Q: What does r2SCAN ΔSCF on r2SCAN+rVV10 geometries give for a surface Hf atom (bonded to 5 O, and to C of the adsorbate; 0.8 Å below the adsorbate-free surface's top heavy atom) beside intact adsorbed AlMe3 on bare (001) surface of monoclinic HfO2 (coverage 0.95 per nm²) (remark: its lab check passed, but had no case like this; the surface is metastable, as it has a lower form; at best metastable, as a reacted form is lower; less sure for a transition metal in a compound)?
A: The Hf 4f7/2 chemical shift referenced to the substrate's own Hf 4f7/2 line is 0.11 eV, the initial-state component of the Hf 4f7/2 binding energy shift with respect to the substrate line is 0.06 eV and the final-state contribution to the Hf 4f7/2 core-level shift relative to the substrate peak is 0.05 eV.